crystal & system & theory & remark & energy of the heaped or upright form less the flat-lying form [eV] \\
\hline
Co_3/O-TiN(111) (full O layer on the next N sites) & unreacted with the surface & r2SCAN+rVV10 & this method missed its lab check; rests on an intact structure that is metastable against reacting with the surface; an idealized termination & -0.04 \\